DFT results

L10 AlTi, As_{Al}, 6.25% As by r²SCAN → lattice constant a 2.810 Å, lattice constant c 4.051 Å, mean distance from the doped site to its 12 nearest neighbours 2.822 Å, change in volume per atom -0.423 %
Ag6Au2Sb (010) in Immm, 13.0 Å film by r²SCAN → density of states within about 0.2 eV of the Fermi level 0.309 states/eV per atom